{"formula": "Y2NiIr3Ga4", "sg": "P-4m2", "xc": "DFT (r2SCAN)", "unscreened plasma energy of free electrons [eV]": 4.23, "least unscreened plasma energy over polarisations [eV]": 3.34, "lowest plasmon [eV]": 15.06, "plasmonic quality −ε1/ε2 at 633 nm": 0.15, "sunlight absorbed by an opaque piece [%]": 39, "daylight through a 10 nm film [%]": 25}